compound	system	functional	result
the second transition state in the aqueous cleavage of the Zr-O bond of Zr(OH)2F-OZr(OH)3 (a cluster model of ZrO2) by HF	3 further explicit waters, etchant at 1 mol/L, a path on which the metal first binds the new group; at this point: 2 H transfers	ωB97M-V/SMD//B3LYP-D4	WBI(Zr–O_leaving) 0.75; IAO charge on the central Zr atom 1.79 e; q_IAO(leaving O) -0.88 e
the third intermediate in the aqueous cleavage of the Zr-O bond of Zr(OH)3-OZr(OH)3 (a cluster model of ZrO2) by H3PO4	no further explicit waters, etchant at 1 mol/L, a path on which the metal first binds the new group; at this point: with the bond whole and a new group other than water on the metal	ωB97M-V/SMD//B3LYP-D4	WBI(Zr–O_leaving) 0.33; IAO charge on the central Zr atom 1.78 e; q_IAO(leaving O) -0.80 e
the first transition state in the aqueous cleavage of the Zr-O bond of Zr(OH)F2-OZr(OH)3 (a cluster model of ZrO2) by HF2⁻	3 further explicit waters, etchant at 1 mol/L, a path on which the metal first binds the new group; at this point: Zr-F forms and H transfer	ωB97M-V/SMD//B3LYP-D4	WBI(Zr–O_leaving) 0.46; IAO charge on the central Zr atom 1.85 e; q_IAO(leaving O) -0.83 e; Wiberg bond index (WBI) for the incipient Zr–F bond 0.05